Simulation summary

one-shot HSE06 on r2SCAN+rVV10 orbitals and geometries run on freestanding (001)-oriented monoclinic ZrO2 (P21/c) thin film with a thickness of 6 cation layers, 2×1, bare, 1 Al for Zr and 1 interstitial H per cell (54 Å²), dopants in the cation layer just beneath the outermost one (remark: not checked against measurements) finished: reaction energy for Al doping that consumes corundum and H2O and yields monoclinic ZrO2 = 0.113 eV per Al
PBEsol on r2SCAN+rVV10 geometries run on a free-standing (111) film of 6 cation layers cut from polar orthorhombic (Pca21) HfO2, polar axis c, with 1 × (OH⁻ added on the positive face and H⁺ added on the negative face), doped with 1 Al for Hf and 1 interstitial H per 45 Å² cell, dopants in the outermost cation layer at the polarization's negative face (remark: not checked against measurements; includes a lasting rearrangement of the host) finished: reaction energy for Al doping that consumes corundum and H2O and yields monoclinic HfO2 = -0.308 eV per Al
one-shot HSE06 on r2SCAN+rVV10 orbitals and geometries run on free-standing TiO2(110) thin film (rutile, P42/mnm, 6 cation layers), bare 2×1 supercell of 38 Å² with 1 Al substituting for Ti and 1 interstitial H, dopants in the surface cation layer (remark: not checked against measurements) finished: solution energy (taking up corundum and H2O and giving off rutile TiO2) = -0.012 eV per Al
one-shot HSE06 on r2SCAN+rVV10 orbitals and geometries run on free-standing SnO2(110) thin film (rutile, P42/mnm, 6 cation layers), 2×1, bare, 2 Al for Sn and 1 O vacancy per cell (43 Å²), dopants in the cation layer just beneath the outermost one (remark: not checked against measurements) finished: solution energy (taking up corundum and giving off rutile SnO2) = 1.163 eV per Al